Compound	Case	Theory	Remark	ε(+1/0) − E_VBM, a-Si3N4 [eV]	ε(0/-1) − E_VBM, a-Si3N4 [eV]
an N vacancy near the interface of SiO2 on Si3N4	1.1 Å into the amorphous Si3N4 from interface 2, at a site bonded to 3 Si	TASK	one site in one model; the defect moves or rebonds away from this site; the same calculation in HSE06 missed its lab check	1.92	2.34